Calculated properties

[DFT-r2SCAN] ZrTaOs [Imma, no. 74]: bulk modulus B_0 = 216 GPa